DFT results

a-HfO2 with a largely disordered AlZr overlayer, with 7 O/nm² at the interface / DFT-r2SCAN (remark: a learned potential made the glass) / electrode work function (WF) after interface cleavage: 3.718 eV
a-ZrO2 with a crystalline Mo3TiC4 overlayer, with 7 O/nm² at the interface / DFT-r2SCAN (remark: a learned potential made the glass) / electrode work function (WF) after interface cleavage: 5.833 eV
a-Al2O3 with a crystalline Mo3NbN4 overlayer, with 2 O/nm² at the interface / DFT-r2SCAN (remark: a learned potential made the glass) / electrode work function (WF) after interface cleavage: 4.811 eV / work of separation W_sep without relaxation: 2.888 J/m²
a-HfO2 with a crystalline HfWN2 overlayer / DFT-r2SCAN (remark: a learned potential made the glass) / electrode work function (WF) after interface cleavage: 4.389 eV / work of separation W_sep without relaxation: 1.486 J/m²
a-HfO2 with a largely disordered Y3Al overlayer, with 4.5 O/nm² at the interface / DFT-r2SCAN (remark: a learned potential made the glass) / electrode work function (WF) after interface cleavage: 3.099 eV
a-ZrO2 with a largely disordered Pt3Zr overlayer, with 7 O/nm² at the interface / DFT-r2SCAN (remark: a learned potential made the glass) / electrode work function (WF) after interface cleavage: 5.429 eV
a-HfSiO4 with a crystalline Ni3Ta overlayer, with 7 O/nm² at the interface / DFT-r2SCAN (remark: a learned potential made the glass) / electrode work function (WF) after interface cleavage: 5.259 eV / work of separation W_sep without relaxation: 2.051 J/m²
a-HfSiO4 with a crystalline TaVC2 overlayer, with 7 O/nm² at the interface / DFT-r2SCAN (remark: a learned potential made the glass) / electrode work function (WF) after interface cleavage: 5.129 eV
a-HfSiO4 with an Au3Mo overlayer / DFT-r2SCAN (remark: a learned potential made the glass) / electrode work function (WF) after interface cleavage: 4.765 eV / work of separation W_sep without relaxation: 0.371 J/m²
a-ZrO2 with a crystalline Ti3MoC4 overlayer, with 4.5 O/nm² at the interface / DFT-r2SCAN (remark: a learned potential made the glass) / electrode work function (WF) after interface cleavage: 4.947 eV
a-ZrO2 with a crystalline TiAlN2 overlayer / DFT-r2SCAN (remark: a learned potential made the glass) / electrode work function (WF) after interface cleavage: 2.204 eV / work of separation W_sep without relaxation: 2.716 J/m²
a-HfO2 with a crystalline WZr overlayer / DFT-r2SCAN (remark: a learned potential made the glass) / electrode work function (WF) after interface cleavage: 3.469 eV / work of separation W_sep without relaxation: 3.143 J/m²
a-HfSiO4 with a crystalline Mo3TiN4 overlayer, with 7 O/nm² at the interface / DFT-r2SCAN (remark: a learned potential made the glass) / electrode work function (WF) after interface cleavage: 6.107 eV
a-Al2O3 with a crystalline Mo3Hf overlayer / DFT-r2SCAN (remark: a learned potential made the glass) / electrode work function (WF) after interface cleavage: 4.327 eV / work of separation W_sep without relaxation: 3.057 J/m²
HfRu on amorphous ZrO2 / DFT-r2SCAN (remark: a learned potential made the glass) / electrode work function (WF) after interface cleavage: 3.700 eV / work of separation W_sep without relaxation: 3.704 J/m²
a-HfO2 with a crystalline AlNb overlayer / DFT-r2SCAN (remark: a learned potential made the glass) / electrode work function (WF) after interface cleavage: 4.172 eV / work of separation W_sep without relaxation: 2.578 J/m²
crystalline Ir3Ni on amorphous Al2O3 with 4.5 O/nm² between them / DFT-r2SCAN (remark: a learned potential made the glass) / electrode work function (WF) after interface cleavage: 6.030 eV / work of separation W_sep without relaxation: 1.421 J/m²
a-ZrO2 with a crystalline WZrC2 overlayer / DFT-r2SCAN (remark: a learned potential made the glass) / electrode work function (WF) after interface cleavage: 3.274 eV / work of separation W_sep without relaxation: 1.990 J/m²
a-Al2O3 with a crystalline Ti3ZrN4 overlayer, with 7 O/nm² at the interface / DFT-r2SCAN (remark: a learned potential made the glass) / electrode work function (WF) after interface cleavage: 5.512 eV
a-Al2O3 with a NbNi overlayer / DFT-r2SCAN (remark: a learned potential made the glass) / electrode work function (WF) after interface cleavage: 4.014 eV / work of separation W_sep without relaxation: 2.235 J/m²
a-Al2O3 with a Cd3Pb overlayer / DFT-r2SCAN (remark: a learned potential made the glass) / electrode work function (WF) after interface cleavage: 3.910 eV / work of separation W_sep without relaxation: 0.392 J/m²
a-ZrO2 with a crystalline TiC overlayer, with 7 O/nm² at the interface / DFT-r2SCAN (remark: a learned potential made the glass) / electrode work function (WF) after interface cleavage: 5.400 eV
a-ZrO2 with a crystalline CrNi overlayer, with 2 O/nm² at the interface / DFT-r2SCAN (remark: a learned potential made the glass) / electrode work function (WF) after interface cleavage: 5.075 eV / work of separation W_sep without relaxation: 3.208 J/m²
a-ZrO2 with a crystalline MoZrN2 overlayer, with 7 O/nm² at the interface / DFT-r2SCAN (remark: a learned potential made the glass) / electrode work function (WF) after interface cleavage: 5.346 eV
crystalline Ni on amorphous Al2O3 / DFT-r2SCAN (remark: a learned potential made the glass) / electrode work function (WF) after interface cleavage: 4.817 eV / work of separation W_sep without relaxation: 1.545 J/m²
a-ZrO2 with an OsRu overlayer / DFT-r2SCAN (remark: a learned potential made the glass) / electrode work function (WF) after interface cleavage: 4.665 eV / work of separation W_sep without relaxation: 2.411 J/m²
Cd3Ta on amorphous ZrO2 / DFT-r2SCAN (remark: a learned potential made the glass) / electrode work function (WF) after interface cleavage: 3.869 eV / work of separation W_sep without relaxation: 0.728 J/m²
a-HfO2 with a largely disordered TiZr overlayer, with 7 O/nm² at the interface / DFT-r2SCAN (remark: a learned potential made the glass) / electrode work function (WF) after interface cleavage: 3.704 eV
crystalline CuIr on amorphous HfO2 / DFT-r2SCAN (remark: a learned potential made the glass) / electrode work function (WF) after interface cleavage: 5.289 eV / work of separation W_sep without relaxation: 1.345 J/m²
a-ZrO2 with a MnRe overlayer / DFT-r2SCAN (remark: a learned potential made the glass) / electrode work function (WF) after interface cleavage: 4.367 eV / work of separation W_sep without relaxation: 2.919 J/m²
a-HfO2 with a Sn3Al overlayer / DFT-r2SCAN (remark: a learned potential made the glass) / electrode work function (WF) after interface cleavage: 4.217 eV / work of separation W_sep without relaxation: 1.313 J/m²
a-HfO2 with a crystalline V3NbC4 overlayer / DFT-r2SCAN (remark: a learned potential made the glass) / electrode work function (WF) after interface cleavage: 4.030 eV / work of separation W_sep without relaxation: 1.274 J/m²